First-principles data

r2SCAN+SOC gives a (101)-oriented surface of La$_{2}$Pd$_{2}$Sn (P4/mbm) (film thickness 12.2 Å) a N(E) within ~0.2 eV of E$_{F}$ of 0.586 states/eV per atom.
mBEEF gives NbRhNi (Amm2) a N(E) within ~0.2 eV of E$_{F}$ of 0.574 states/eV per atom.
DFT-HSE06 predicts that Ru$_{2}$IrO$_{6}$ (P$\bar{3}$m1) has a N(E) within ~0.2 eV of E$_{F}$ of 0.233 states/eV per atom.
DFT (LDA) predicts that a (10$\bar{1}$1)-oriented surface of Ag$_{4}$Cu (R$\bar{3}$m) (film thickness 9.8 Å) has a N(E) within ~0.2 eV of E$_{F}$ of 0.261 states/eV per atom.
rVV10 gives Pt$_{8}$Ag (P$\bar{3}$1m) a N(E) within ~0.2 eV of E$_{F}$ of 1.477 states/eV per atom.
DFT (LDA) predicts that MgHfAs$_{2}$ (R$\bar{3}$m) has a N(E) within ~0.2 eV of E$_{F}$ of 0.200 states/eV per atom and a mean carrier speed at the Fermi energy of 5.959 10⁵ m/s.
DFT-PBEsol gives a (110)-oriented surface of neptunium monotelluride (Fm$\bar{3}$m) (film thickness 10.8 Å) (remark: doubtful) a N(E) within ~0.2 eV of E$_{F}$ of 4.237 states/eV per atom and a spin polarisation of the electronic states near the Fermi level of 93.60 %.
vdW-DF-C09 gives a (11$\bar{2}$0)-oriented surface of Ir$_{2}$RhCo$_{3}$ (P3m1) (film thickness 7.9 Å) a N(E) within ~0.2 eV of E$_{F}$ of 1.324 states/eV per atom, a spin polarisation of the electronic states near the Fermi level of -23.34 % and a maximum local spin moment of 1.852 μB.
In the lab, MnAl (τ, P4/mmm) shows an ordered moment of 1.94 μB (for Mn). PBEsol+SOC predicts that manganese aluminum (I4$_{1}$/amd) has a N(E) within ~0.2 eV of E$_{F}$ of 0.689 states/eV per atom, a maximum local spin moment of 2.599 μB and a max. abs. orbital moment on a single atom of 0.015 μB.
DFT-HSE06 predicts that the (010) surface of Mo3GeSi5 (Imm2) (9.6 Å film) has a N(E) within ~0.2 eV of E$_{F}$ of 0.351 states/eV per atom.
DFT-PBEsol predicts that a (100)-oriented surface of NbMn$_{4}$P$_{2}$ (P4$_{2}$/mnm) (film thickness 6.7 Å) (remark: doubtful) has a N(E) within ~0.2 eV of E$_{F}$ of 0.723 states/eV per atom, a spin polarisation of the electronic states near the Fermi level of 5.37 % and a maximum local spin moment of 3.233 μB.
MS1 predicts that BaPt2Al2 (P4/nmm) has a N(E) within ~0.2 eV of E$_{F}$ of 0.557 states/eV per atom.
DFT-PBEsol gives the (110) surface of Cr5Ir (P4/mmm) (4.0 Å film) (remark: doubtful) a N(E) within ~0.2 eV of E$_{F}$ of 1.148 states/eV per atom, a spin polarisation of the electronic states near the Fermi level of 25.20 % and a maximum local spin moment of 1.507 μB.
DFT-PBEsol predicts that a (110) slab of LaIn (ca. 14 Å thick, outermost indium exchanged for silver) has a N(E) within ~0.2 eV of E$_{F}$ of 0.743 states/eV per atom.
DFT-PBEsol gives Mn$_{2}$AlSi (P4/mmm) a N(E) within ~0.2 eV of E$_{F}$ of 0.956 states/eV per atom, a mean carrier speed at the Fermi energy of 2.682 10⁵ m/s, a spin polarisation of the electronic states near the Fermi level of -75.47 %, a polycrystalline shear modulus in the Voigt-Reuss-Hill approximation of 78.67 GPa, a polycrystalline Young's modulus (Hill) of 208.3 GPa and a single-crystal elastic constant C11 of 252.6 GPa.
DFT-HSE06 gives a (10$\bar{1}$1)-oriented surface of W$_{7}$Ni$_{6}$ (R$\bar{3}$m) (film thickness 4.1 Å) a N(E) within ~0.2 eV of E$_{F}$ of 0.644 states/eV per atom.